First-principles data

Formula, Symmetry, Theory, Remark, Result, experiment
MnPdGa, I4mm, DFT-r2SCAN, -, net magnetization 1.45 Bohr magnetons per atom, -
Cs₄AuInSn₃, Cc, DFT-r2SCAN, -, net magnetization 0.00 Bohr magnetons per atom, -
Ga2SnO3, P2/m, r²SCAN+rVV10, -, density 5.86 g/cc; energy relative to competing phases 215 meV atom⁻¹; cohesive energy (E_coh) 4.59 eV atom⁻¹; density of states at the Fermi energy 0.12 per eV per atom, -
Bi₂NiS₅, P-1, r²SCAN+rVV10, -, net magnetization 0.05 Bohr magnetons per atom, -
ZrTi₂C, R-3m, DFT-r2SCAN, -, density 5.28 g/cc; energy relative to competing phases 30 meV atom⁻¹; cohesive energy (E_coh) 6.20 eV atom⁻¹; density of states at the Fermi energy 0.56 per eV per atom, -
molybdenum monoxide, C2/m, DFT-r2SCAN, -, net magnetization 0.00 Bohr magnetons per atom, -
Ga₂RuOS₂, Cm, r²SCAN+rVV10, -, formation enthalpy -0.65 eV atom⁻¹, -
Ba₂MnAlN₃, P2₁, DFT-r2SCAN, -, density 5.11 g/cc; energy relative to competing phases 179 meV atom⁻¹; cohesive energy (E_coh) 4.45 eV atom⁻¹, -
Ti2O3(SO4), Cccm, r²SCAN+rVV10, -, calculated minimum vertical gap between the valence and conduction bands 3.28 eV, -
CaC2As2, P-1, DFT-r2SCAN, -, volume per atom 18.2 Å3/atom, -
AuGaSiO₅, Pmma, DFT-r2SCAN, -, volume per atom 13.2 Å3/atom, -
Sc₇Pd₃H₈, P4/mmm, DFT-r2SCAN, the crystal is unstable, H₂ release energy 2.02 eV per molecule, -
TiTa₂O₇, P2₁/c, r²SCAN+rVV10, -, formation enthalpy -3.20 eV atom⁻¹, -
α-krypton difluoride, -, r²SCAN+rVV10, -, density 3.84 g/cc; cohesive energy (E_coh) 0.75 eV atom⁻¹, "KrF2 (solid): density = 3.24 g/cm³ (tetragonal, calculated from lattice constants, X-ray)"
(231)-oriented VAu₄ surface, I4/m, DFT-r2SCAN, -, work function 4.81 eV, -
NbV₂O₆, C2/m, r²SCAN+U, -, formation enthalpy -2.70 eV atom⁻¹, -